Relaxed structures from a DFT study of Mo on Si's site at the Frank partial of interstitial type in Si (Fd-3m)

They can include metastable forms and reference structures, such as a clean host or a free molecule. Learned potentials proposed many of the starting structures, and made any amorphous part.

The defect in the dipole's cell (MoSi623, net moment 2 μB), relaxed in r2SCAN:
624
Lattice="20.0514 -20.3168 -0.0005 20.2121 20.3168 -0.0013 0 0 15.3992" pbc="T T T"
Si 25.357 -12.393 0.02
Si 18.647 -9.76 0.017
Si 14.124 -9.153 0.001
Si 20.895 -9.014 0.039
Si 14.137 -6.764 0.041
Si 25.554 6.797 0.036
Si 18.797 9.021 0.039
Si 25.577 9.188 0
Si 21.045 9.772 0.017
Si 14.335 12.401 0.021
Si 25.372 -10.05 0.059
Si 27.656 -9.523 0.104
Si 27.652 -7.141 0.121
Si 20.917 -6.664 0.079
Si 29.918 -6.565 0.134
Si 23.195 -5.982 0.101
Si 16.37 -5.895 0.066
Si 23.233 -3.608 0.142
Si 16.383 -3.516 0.118
Si 11.799 -2.811 0.119
Si 18.66 -2.737 0.129
Si 21.03 2.751 0.129
Mo 27.959 2.753 0.148
Si 23.306 3.532 0.118
Si 16.45 3.605 0.141
Si 23.325 5.913 0.066
Si 16.494 5.981 0.101
Si 9.777 6.561 0.132
Si 18.773 6.67 0.079
Si 12.041 7.142 0.12
Si 12.038 9.523 0.104
Si 14.321 10.057 0.059
Si 29.936 -4.172 0.181
Si 25.516 -2.913 0.171
Si 18.71 -0.365 0.193
Si 20.986 0.378 0.195
Si 14.164 2.895 0.168
Si 9.757 4.165 0.176
Si 25.504 -0.499 0.289
Si 14.174 0.474 0.28
Si 11.914 -0.294 0.425
Si 27.787 0.177 0.481
Si 8.299 -1.338 1.471
Si 31.36 1.359 1.467
Si 6.012 -1.135 1.595
Si 33.655 1.153 1.593
Si 19.744 -19.146 1.748
Si 35.839 -1.941 1.736
Si 33.727 -1.11 1.653
Si 5.953 1.127 1.653
Si 3.843 1.956 1.736
Si 37.809 1.98 1.73
Si 22.086 18.35 1.73
Si 19.939 19.159 1.747
Si 17.562 -15.995 1.833
Si 6.385 -4.765 1.839
Si 8.503 -3.633 1.838
Si 31.173 3.667 1.813
Si 33.306 4.784 1.833
Si 22.129 16.009 1.833
Si 24.118 -16.061 1.867
Si 19.756 -15.204 1.852
Si 26.442 -13.252 1.944
Si 13.082 -13.205 1.863
Si 19.753 -12.873 1.895
Si 15.265 -12.231 1.885
Si 21.987 -12.146 1.918
Si 15.273 -9.873 1.923
Si 10.811 -9.568 1.888
Si 17.501 -9.018 1.945
Si 10.855 -7.19 1.886
Si 33.328 -4.731 1.899
Si 35.622 -4.242 1.868
Si 6.362 4.74 1.897
Si 28.846 7.222 1.878
Si 22.193 9.032 1.945
Si 28.887 9.601 1.888
Si 24.42 9.893 1.923
Si 17.704 12.155 1.919
Si 24.429 12.25 1.885
Si 19.938 12.885 1.896
Si 26.612 13.226 1.864
Si 13.251 13.259 1.946
Si 19.935 15.216 1.852
Si 28.74 -10.441 2.032
Si 22.008 -9.812 1.961
Si 24.283 -9.187 1.986
Si 31.001 -7.498 2.044
Si 24.303 -6.825 2.024
Si 17.517 -6.657 1.988
Si 12.977 -6.029 1.969
Si 19.779 -5.884 2.008
Si 12.966 -3.593 2.034
Si 15.227 -2.735 2.05
Si 19.914 5.894 2.008
Si 26.719 6.068 1.958
Si 13.107 6.208 2.048
Si 22.176 6.67 1.987
Si 15.387 6.828 2.022
Si 8.694 7.496 2.042
Si 15.409 9.191 1.986
Si 17.684 9.82 1.961
Si 10.955 10.441 2.033
Si 26.583 -6.212 2.051
Si 26.617 -3.807 2.089
Si 19.81 -3.52 2.051
Si 22.097 -2.792 2.07
Si 22.121 -0.414 2.128
Si 17.57 0.422 2.126
Si 24.434 2.739 2.058
Si 17.592 2.799 2.069
Si 10.791 3.157 2.136
Si 19.879 3.53 2.051
Si 26.677 3.62 2.058
Si 13.07 3.801 2.083
Si 28.904 -3.201 2.16
Si 15.303 -0.34 2.178
Si 24.387 0.342 2.182
Si 10.877 0.719 2.425
Si 28.82 -0.791 2.463
Si 8.825 -0.068 3.333
Si 30.858 0.075 3.332
Si 5.034 -1.925 3.542
Si 34.643 1.94 3.539
Si 32.535 -1.585 3.577
Si 2.879 -1.157 3.645
Si 36.799 1.172 3.642
Si 7.153 1.597 3.573
Si 20.757 -18.343 3.677
Si 36.839 -1.141 3.661
Si 2.843 1.155 3.661
Si 34.51 4.231 3.748
Si 18.926 18.356 3.676
Si 20.832 -16.001 3.772
Si 23.048 -15.263 3.795
Si 16.467 -15.228 3.763
Si 16.431 -12.906 3.806
Si 23.078 -12.95 3.84
Si 18.643 -12.099 3.824
Si 11.955 -10.231 3.814
Si 9.706 -6.537 3.801
Si 5.18 -4.214 3.754
Si 9.726 -4.148 3.787
Si 32.247 -3.873 3.821
Si 7.446 3.882 3.818
Si 29.964 4.168 3.774
Si 29.986 6.559 3.796
Si 32.122 7.721 3.791
Si 25.579 9.185 3.85
Si 27.739 10.254 3.814
Si 21.049 12.112 3.825
Si 27.783 12.618 3.793
Si 23.261 12.922 3.806
Si 16.613 12.96 3.841
Si 23.225 15.244 3.764
Si 16.642 15.275 3.796
Si 18.858 16.013 3.773
Si 25.357 -12.394 3.87
Si 25.372 -10.051 3.909
Si 18.648 -9.759 3.867
Si 14.115 -9.164 3.851
Si 20.896 -9.011 3.889
Si 14.133 -6.772 3.891
Si 20.92 -6.66 3.929
Si 16.367 -5.899 3.917
Si 23.328 5.911 3.914
Si 18.772 6.67 3.929
Si 25.563 6.791 3.89
Si 18.797 9.021 3.889
Si 21.045 9.772 3.867
Si 14.321 10.057 3.909
Si 14.335 12.4 3.871
Si 27.656 -9.523 3.954
Si 27.654 -7.142 3.973
Si 29.922 -6.574 3.991
Si 23.199 -5.973 3.951
Si 29.941 -4.186 4.045
Si 23.241 -3.597 3.993
Si 16.38 -3.519 3.968
Si 25.528 -2.891 4.022
Si 11.798 -2.811 3.969
Si 18.658 -2.739 3.98
Si 18.707 -0.367 4.044
Si 20.982 0.376 4.046
Si 21.024 2.748 3.984
Si 27.901 2.814 3.963
Si 14.164 2.895 4.018
Si 23.297 3.529 3.98
Si 16.449 3.605 3.991
Si 9.758 4.164 4.026
Si 16.494 5.981 3.951
Si 9.777 6.561 3.982
Si 12.041 7.142 3.97
Si 12.038 9.523 3.955
Si 25.518 -0.468 4.135
Si 14.174 0.473 4.13
Si 11.913 -0.294 4.275
Si 27.783 0.287 4.281
Si 8.299 -1.337 5.32
Si 31.384 1.349 5.32
Si 6.011 -1.134 5.445
Si 33.672 1.149 5.446
Si 33.735 -1.113 5.505
Si 5.952 1.127 5.503
Si 19.743 -19.146 5.597
Si 35.844 -1.945 5.588
Si 3.842 1.957 5.587
Si 37.807 1.98 5.577
Si 22.085 18.351 5.579
Si 19.938 19.16 5.597
Si 24.119 -16.061 5.717
Si 17.562 -15.995 5.682
Si 19.756 -15.203 5.701
Si 13.08 -13.208 5.712
Si 19.755 -12.872 5.745
Si 15.263 -12.232 5.734
Si 10.808 -9.573 5.738
Si 10.855 -7.194 5.735
Si 6.384 -4.764 5.688
Si 33.331 -4.731 5.748
Si 35.625 -4.245 5.719
Si 8.502 -3.632 5.688
Si 31.185 3.649 5.676
Si 6.363 4.74 5.746
Si 33.305 4.782 5.681
Si 28.84 7.214 5.732
Si 28.886 9.593 5.736
Si 24.429 12.248 5.734
Si 19.938 12.885 5.745
Si 26.612 13.227 5.713
Si 19.934 15.216 5.702
Si 22.128 16.01 5.682
Si 26.442 -13.252 5.794
Si 21.989 -12.144 5.768
Si 15.272 -9.874 5.773
Si 22.01 -9.809 5.81
Si 24.285 -9.183 5.836
Si 17.5 -9.018 5.795
Si 17.517 -6.657 5.837
Si 12.976 -6.031 5.819
Si 26.721 6.043 5.814
Si 22.178 6.669 5.837
Si 22.194 9.031 5.795
Si 15.409 9.191 5.836
Si 17.683 9.82 5.811
Si 24.421 9.891 5.773
Si 17.704 12.156 5.768
Si 13.252 13.259 5.796
Si 28.74 -10.441 5.883
Si 31.003 -7.502 5.899
Si 24.307 -6.82 5.873
Si 26.587 -6.203 5.9
Si 19.779 -5.882 5.857
Si 26.623 -3.795 5.937
Si 12.966 -3.594 5.884
Si 19.811 -3.519 5.9
Si 22.099 -2.789 5.92
Si 15.226 -2.736 5.9
Si 24.467 2.745 5.902
Si 17.59 2.798 5.921
Si 19.876 3.53 5.905
Si 26.729 3.602 5.884
Si 13.069 3.8 5.934
Si 19.915 5.893 5.857
Si 13.107 6.207 5.898
Si 15.387 6.827 5.872
Si 8.694 7.496 5.892
Si 10.956 10.439 5.885
Si 28.902 -3.156 5.993
Si 22.123 -0.412 5.978
Si 15.302 -0.341 6.028
Si 24.39 0.349 6.031
Si 17.568 0.422 5.976
Si 10.791 3.157 5.986
Si 28.813 -0.716 6.285
Si 10.877 0.719 6.274
Si 8.825 -0.067 7.183
Si 30.863 0.081 7.186
Si 5.033 -1.924 7.392
Si 32.535 -1.584 7.425
Si 7.152 1.597 7.423
Si 34.65 1.94 7.393
Si 20.755 -18.342 7.527
Si 2.878 -1.157 7.495
Si 36.842 -1.142 7.512
Si 2.842 1.156 7.511
Si 36.805 1.172 7.494
Si 18.928 18.355 7.527
Si 20.835 -16 7.62
Si 23.05 -15.262 7.644
Si 16.467 -15.228 7.611
Si 9.706 -6.538 7.65
Si 5.179 -4.213 7.603
Si 9.726 -4.148 7.636
Si 29.967 4.166 7.628
Si 34.51 4.231 7.596
Si 29.988 6.558 7.646
Si 32.122 7.721 7.64
Si 27.783 12.616 7.642
Si 23.224 15.245 7.613
Si 16.644 15.273 7.647
Si 18.859 16.013 7.623
Si 16.431 -12.906 7.654
Si 23.08 -12.949 7.689
Si 25.358 -12.392 7.719
Si 18.644 -12.099 7.673
Si 11.954 -10.232 7.663
Si 18.649 -9.758 7.716
Si 14.115 -9.164 7.7
Si 20.897 -9.01 7.738
Si 14.133 -6.772 7.74
Si 32.247 -3.871 7.67
Si 7.445 3.882 7.668
Si 25.564 6.785 7.737
Si 18.797 9.021 7.739
Si 25.58 9.18 7.699
Si 21.045 9.771 7.716
Si 27.739 10.252 7.661
Si 21.049 12.112 7.674
Si 14.336 12.4 7.721
Si 23.26 12.923 7.654
Si 16.614 12.959 7.691
Si 25.373 -10.049 7.758
Si 27.657 -9.52 7.803
Si 27.654 -7.138 7.821
Si 20.922 -6.659 7.779
Si 29.918 -6.558 7.834
Si 23.201 -5.971 7.801
Si 16.367 -5.899 7.766
Si 23.243 -3.594 7.842
Si 16.381 -3.519 7.818
Si 11.798 -2.812 7.819
Si 18.659 -2.738 7.829
Si 21.036 2.75 7.83
Si 27.898 2.824 7.823
Si 23.315 3.531 7.822
Si 16.448 3.605 7.842
Si 23.329 5.912 7.766
Si 16.494 5.98 7.8
Si 9.777 6.561 7.832
Si 18.773 6.67 7.779
Si 12.041 7.14 7.82
Si 12.039 9.521 7.805
Si 14.322 10.057 7.759
Si 29.936 -4.16 7.883
Si 25.53 -2.886 7.871
Si 18.709 -0.366 7.893
Si 20.984 0.377 7.895
Si 14.163 2.894 7.868
Si 9.757 4.164 7.876
Si 25.519 -0.463 7.985
Si 14.173 0.473 7.98
Si 11.913 -0.295 8.125
Si 27.779 0.304 8.135
Si 8.299 -1.337 9.169
Si 31.387 1.355 9.173
Si 6.011 -1.134 9.295
Si 33.674 1.15 9.297
Si 19.744 -19.146 9.448
Si 35.842 -1.944 9.437
Si 33.733 -1.112 9.356
Si 5.952 1.127 9.353
Si 3.841 1.957 9.436
Si 37.809 1.98 9.43
Si 22.086 18.351 9.43
Si 19.939 19.159 9.448
Si 17.568 -15.994 9.527
Si 19.761 -15.203 9.548
Si 6.384 -4.763 9.537
Si 8.502 -3.632 9.537
Si 31.191 3.654 9.531
Si 33.31 4.785 9.531
Si 22.129 16.009 9.533
Si 24.118 -16.061 9.567
Si 26.442 -13.252 9.643
Si 13.082 -13.205 9.561
Si 19.756 -12.871 9.594
Si 15.265 -12.23 9.583
Si 21.99 -12.144 9.617
Si 15.273 -9.873 9.622
Si 10.808 -9.571 9.587
Si 17.502 -9.017 9.644
Si 10.855 -7.192 9.584
Si 33.33 -4.73 9.597
Si 35.624 -4.245 9.568
Si 6.362 4.74 9.596
Si 28.841 7.216 9.582
Si 22.193 9.032 9.644
Si 28.886 9.595 9.584
Si 24.42 9.894 9.617
Si 17.704 12.155 9.619
Si 24.429 12.251 9.582
Si 19.938 12.885 9.596
Si 26.611 13.228 9.56
Si 13.251 13.26 9.645
Si 19.935 15.216 9.552
Si 28.74 -10.441 9.731
Si 22.011 -9.808 9.66
Si 24.286 -9.182 9.685
Si 31.001 -7.497 9.741
Si 24.308 -6.818 9.722
Si 17.518 -6.656 9.687
Si 26.588 -6.201 9.749
Si 12.976 -6.03 9.668
Si 19.78 -5.881 9.707
Si 12.966 -3.594 9.733
Si 19.812 -3.518 9.75
Si 15.226 -2.736 9.749
Si 26.732 3.609 9.74
Si 19.915 5.894 9.707
Si 26.721 6.049 9.668
Si 13.108 6.206 9.748
Si 22.178 6.67 9.687
Si 15.387 6.828 9.722
Si 8.694 7.497 9.741
Si 15.409 9.191 9.686
Si 17.684 9.82 9.661
Si 10.955 10.442 9.731
Si 26.624 -3.793 9.786
Si 28.903 -3.149 9.842
Si 22.1 -2.787 9.77
Si 22.124 -0.41 9.827
Si 17.569 0.422 9.826
Si 24.471 2.748 9.755
Si 17.594 2.799 9.768
Si 10.791 3.157 9.836
Si 19.882 3.53 9.75
Si 13.069 3.8 9.784
Si 15.303 -0.34 9.877
Si 24.39 0.351 9.882
Si 28.811 -0.708 10.141
Si 10.876 0.719 10.124
Si 8.825 -0.068 11.032
Si 30.862 0.089 11.039
Si 5.035 -1.925 11.242
Si 34.647 1.94 11.247
Si 32.53 -1.583 11.275
Si 2.88 -1.158 11.345
Si 36.802 1.171 11.345
Si 7.152 1.597 11.272
Si 20.757 -18.343 11.378
Si 36.839 -1.143 11.362
Si 2.843 1.155 11.361
Si 34.527 4.234 11.438
Si 18.926 18.355 11.378
Si 20.832 -16 11.471
Si 23.048 -15.263 11.494
Si 16.479 -15.225 11.456
Si 16.435 -12.904 11.502
Si 23.078 -12.949 11.539
Si 18.647 -12.097 11.522
Si 11.956 -10.227 11.512
Si 14.117 -9.162 11.549
Si 9.706 -6.535 11.498
Si 5.181 -4.214 11.454
Si 9.726 -4.146 11.485
Si 32.247 -3.871 11.519
Si 7.445 3.882 11.518
Si 29.974 4.174 11.48
Si 29.991 6.565 11.496
Si 32.125 7.726 11.488
Si 25.577 9.193 11.545
Si 27.738 10.26 11.507
Si 21.05 12.113 11.524
Si 27.783 12.622 11.489
Si 23.261 12.922 11.504
Si 16.614 12.96 11.541
Si 23.225 15.244 11.463
Si 16.642 15.274 11.496
Si 18.858 16.013 11.473
Si 25.358 -12.393 11.569
Si 25.372 -10.05 11.608
Si 18.65 -9.757 11.565
Si 20.898 -9.009 11.587
Si 14.134 -6.77 11.59
Si 20.922 -6.658 11.628
Si 16.368 -5.898 11.615
Si 23.329 5.913 11.616
Si 16.494 5.981 11.65
Si 18.773 6.67 11.628
Si 25.558 6.804 11.58
Si 18.797 9.021 11.588
Si 21.045 9.772 11.566
Si 14.321 10.057 11.609
Si 14.335 12.401 11.571
Si 27.657 -9.522 11.652
Si 27.653 -7.14 11.669
Si 29.919 -6.564 11.679
Si 23.201 -5.971 11.65
Si 29.937 -4.172 11.724
Si 23.244 -3.595 11.692
Si 16.381 -3.518 11.667
Si 25.529 -2.887 11.721
Si 11.798 -2.81 11.668
Si 18.659 -2.738 11.679
Si 18.71 -0.365 11.743
Si 20.986 0.378 11.745
Si 21.034 2.75 11.68
Si 27.903 2.832 11.686
Si 14.164 2.894 11.717
Si 23.313 3.531 11.671
Si 16.45 3.605 11.69
Si 9.757 4.165 11.726
Si 9.776 6.561 11.681
Si 12.041 7.142 11.669
Si 12.038 9.524 11.653
Si 25.517 -0.464 11.835
Si 14.174 0.474 11.829
Si 11.914 -0.294 11.974
Si 27.774 0.302 11.995
Si 8.299 -1.337 13.02
Si 31.377 1.364 13.03
Si 6.012 -1.135 13.145
Si 33.666 1.15 13.15
Si 33.727 -1.112 13.206
Si 5.952 1.127 13.203
Si 19.743 -19.146 13.298
Si 35.838 -1.944 13.288
Si 3.843 1.956 13.286
Si 37.808 1.98 13.28
Si 22.086 18.35 13.279
Si 19.939 19.159 13.297
Si 24.118 -16.061 13.417
Si 17.562 -15.995 13.381
Si 19.756 -15.204 13.401
Si 13.09 -13.197 13.407
Si 19.754 -12.873 13.444
Si 15.271 -12.225 13.431
Si 10.811 -9.564 13.435
Si 10.856 -7.187 13.433
Si 6.385 -4.765 13.388
Si 33.329 -4.73 13.447
Si 35.623 -4.244 13.418
Si 8.503 -3.633 13.387
Si 31.224 3.675 13.368
Si 6.362 4.74 13.446
Si 33.336 4.796 13.368
Si 28.844 7.236 13.427
Si 28.887 9.61 13.431
Si 24.429 12.25 13.433
Si 19.938 12.885 13.445
Si 26.613 13.226 13.412
Si 19.935 15.216 13.402
Si 22.129 16.009 13.383
Si 26.442 -13.252 13.493
Si 21.988 -12.145 13.467
Si 15.276 -9.869 13.471
Si 22.009 -9.811 13.51
Si 24.284 -9.185 13.535
Si 17.503 -9.016 13.493
Si 17.519 -6.654 13.536
Si 12.978 -6.027 13.518
Si 26.717 6.086 13.51
Si 22.176 6.67 13.536
Si 22.193 9.033 13.494
Si 15.409 9.191 13.536
Si 17.684 9.82 13.511
Si 24.42 9.893 13.47
Si 17.704 12.156 13.469
Si 13.25 13.26 13.495
Si 28.74 -10.441 13.581
Si 31 -7.496 13.591
Si 24.305 -6.823 13.571
Si 26.585 -6.208 13.598
Si 19.781 -5.881 13.556
Si 26.622 -3.802 13.634
Si 12.967 -3.592 13.583
Si 19.812 -3.517 13.599
Si 22.1 -2.788 13.619
Si 15.227 -2.735 13.599
Si 17.593 2.799 13.617
Si 24.47 2.751 13.607
Si 19.88 3.53 13.599
Si 26.726 3.655 13.589
Si 13.07 3.801 13.633
Si 19.914 5.894 13.556
Si 13.107 6.208 13.597
Si 15.387 6.828 13.572
Si 8.694 7.497 13.591
Si 10.955 10.442 13.582
Si 28.906 -3.176 13.681
Si 22.128 -0.41 13.678
Si 15.303 -0.34 13.727
Si 24.397 0.35 13.737
Si 17.57 0.422 13.675
Si 10.791 3.157 13.685
Si 28.801 -0.751 13.987
Si 10.877 0.719 13.974
Si 8.826 -0.068 14.882
Si 30.84 0.08 14.882
Si 5.035 -1.925 15.092
Si 32.524 -1.584 15.126
Si 7.153 1.597 15.122
Si 34.645 1.942 15.095
Si 20.757 -18.343 15.227
Si 2.88 -1.158 15.195
Si 36.84 -1.141 15.21
Si 2.843 1.155 15.211
Si 36.801 1.172 15.195
Si 18.926 18.355 15.227
Si 20.832 -16.001 15.322
Si 23.048 -15.263 15.344
Si 16.468 -15.228 15.313
Si 9.707 -6.538 15.35
Si 5.181 -4.214 15.304
Si 9.726 -4.148 15.336
Si 34.511 4.233 15.298
Si 30.006 4.268 15.288
Si 30.021 6.624 15.339
Si 32.148 7.755 15.337
Si 27.783 12.618 15.342
Si 23.225 15.243 15.313
Si 16.642 15.274 15.347
Si 18.858 16.013 15.322
Si 16.43 -12.906 15.354
Si 23.078 -12.95 15.389
Si 18.643 -12.1 15.373
Si 11.965 -10.208 15.362
Si 32.246 -3.872 15.37
Si 7.445 3.882 15.368
Si 27.74 10.253 15.361
Si 21.049 12.113 15.374
Si 23.262 12.922 15.355
Si 16.613 12.96 15.391
